Calculated properties

rev-vdW-DF2 predicts that CHCCHC on Ir(100) has a q_ads (Bader) of -0.64 e, a ΔWF on adsorption, 1.19 nm² per adsorbate of -0.52 eV and a highest harmonic vibrational frequency of the adsorbate of 3040 cm^-1.
rev-vdW-DF2 gives NH2NH on the (110) surface of molybdenum precovered with 1.8 CH2CHCHCH2 species per nm² (cell cross-section 1.12 nm^2) (remark: the layer has a lower arrangement that the search missed) a q_ads (Bader) of -0.51 e, a work function shift upon adsorption of -0.56 eV and a highest harmonic vibrational frequency of the adsorbate of 3337 cm^-1.